DFT results

According to TASK, interstitial H near the interface of SiO2 on the polar faces of 4H-SiC (model 3) (1.7 Å into the 4H-SiC from interface 1, the Si face, (0001), of 4H-SiC against SiO2, bonded to 1 C at charge +1, bonded to 3 Si at charge -1) (remark: one site in one model; the same calculation in HSE06 missed its lab check) has an E$_t$ − E$_v$ (+1/-1), 4H-SiC of 1.70 eV.